DFT results

When a surface Ru atom (bonded to 9 Ru, and to N of the adsorbate; level with the adsorbate-free surface's top heavy atom; one of 3 alike) beside the adsorbed product of the step N2H4 → NHNH2* + H* (N2H4 dissociates at a bond to H) on adsorbate-free Ru (0001) facet (surface coverage 0.99 nm⁻²) is calculated with RPBE ΔSCF on r2SCAN+rVV10 geometries (remark: the product may have lower forms), the core-level Ru 3d5/2 binding energy (from the Fermi level, calibrated to one measured line) is 279.83 eV and the core-level Ru 3d5/2 binding-energy shift (relative to the substrate's own line) is -0.17 eV.
We ran r2SCAN ΔSCF on r2SCAN+rVV10 geometries on a surface Ru atom (bonded to 6 Al and 4 Ru, and to Cl of the adsorbate; 0.1 Å above the adsorbate-free surface's top heavy atom; one of 4 alike) beside intact adsorbed WCl6 on clean RuAl(110) (surface coverage 1.00 nm⁻²) (remark: its lab check passed, but had no case like this; its calibration, in a metal, may not carry over; at best metastable, as a reacted form is lower) and found that its core-level Ru 3d5/2 binding energy (from the Fermi level, calibrated to one measured line) is 278.58 eV.